Hf₃N₂(101̄1) surface [R3̄c], 6.8 Å film / r²SCAN / work function: 3.06 eV
CaPdAgZn(112̄0) surface [R3m], 4.4 Å film / PBEsol (remark: doubtful) / work function: 4.03 eV
HfIn₂, (010) film, about 14 Å thick, with Al for the outermost In / HISS / work function: 4.01 eV
YFeSi [P4/nmm], (100) surface, 6.0 Å film / AM05 / work function: 2.83 eV
TiNbCN(1 1 0) surface [C2/m], 7.8 Å film / PBEsol / work function: 3.30 eV
ordered W₀.₅Mo₀.₅Ge(112̄0) surface [P6̄m2], 11.1 Å film / r²SCAN+SOC / work function: 4.54 eV
RhPdO₂(101̄0) surface [R3̄m], 3.5 Å film / PBEsol / work function: 5.32 eV
BaAu₂InSn(1 1 0) surface [P4/nmm], 7.3 Å film / WC / work function: 3.29 eV
Ir₃Si₂(112̄0) surface [P3̄m1], 4.0 Å film / PBEsol / work function: 5.29 eV
Pt8Al [I4/mmm], (100) surface, 4.1 Å film / SG4 / work function: 5.11 eV
NiCuAl(0 0 1) surface [Cmcm], 3.8 Å film / PBEsol / work function: 4.71 eV
Y₂GaTe(112̄0) surface [R3̄m], 10.1 Å film / TM / work function: 3.18 eV
Hf₅In₃(1 1 0) surface [P4/mmm], 8.7 Å film / PBEsol / work function: 4.03 eV
TaRh₂(0 1 0) surface [Cmmm], 6.0 Å film / HSE06 (remark: doubtful) / work function: 4.76 eV
SrGaSiH [P3m1], (11-20) surface, 6.2 Å film / LDA / work function: 4.07 eV
Cu₃Sn(1 1 1) surface [Pm3̄m], 11.0 Å film / HSE06 / work function: 4.48 eV
AuCu2Zn [Pmm2], (110) surface, 10.8 Å film / r²SCAN+SOC / work function: 4.88 eV
ScCo₂ZnGe₂(112̄0) surface [P3̄m1], 7.9 Å film / PBEsol / work function: 4.54 eV
MnFeHfSi2 [I-4m2], (100) surface, 5.5 Å film / HLE17 (remark: doubtful) / work function: 4.95 eV
CaNiRuGe₂(1 0 0) surface [I4̄m2], 4.0 Å film / r²SCAN+rVV10 / work function: 4.41 eV
Zr₂ZnN(112̄0) surface [R3̄m], 4.9 Å film / HISS+SOC / work function: 3.60 eV
RhCu₅(101̄0) surface [R32], 7.6 Å film / r²SCAN / work function: 4.48 eV
Pu₂Ni₂Sn(1 0 0) surface [P4/mbm], 10.5 Å film / PBEsol (remark: not the ground state) / work function: 3.03 eV
HgSnBi₂, (11-20) film, about 9 Å thick ({110} on the underlying cubic axes) / PBEsol / work function: 4.37 eV